Computed values

| compound | symmetry | case | method | work function [eV] |
|---|---|---|---|---|
| cubic MnFePdSi(110) surface | F-43m, #216 | 8.2 Å film | PBEsol | 4.76 |